First-principles data

GGA-PBEsol run on L12 Fe3Ni, (111) slab, 6.0-Å-thick slab finished: mean NN distance = 2.467 Å, height difference between the highest and lowest nuclei in the film = 4.183 Å, minimum nearest-neighbour distance = 2.458 Å
r²SCAN run on MoO4Ta (space group #65), (100) slab, 3.5-Å-thick slab finished: mean NN distance = 1.953 Å, height difference between the highest and lowest nuclei in the film = 2.618 Å, minimum nearest-neighbour distance = 1.925 Å
r²SCAN run on BaCu8P4 (space group #2), (100) slab, 15.1-Å-thick slab finished: mean NN distance = 2.341 Å, height difference between the highest and lowest nuclei in the film = 14.25 Å, minimum nearest-neighbour distance = 2.193 Å
r²SCAN run on AgGaInLa (space group #216), (110) slab, 10.0-Å-thick slab finished: mean NN distance = 2.982 Å, height difference between the highest and lowest nuclei in the film = 8.148 Å, minimum nearest-neighbour distance = 2.920 Å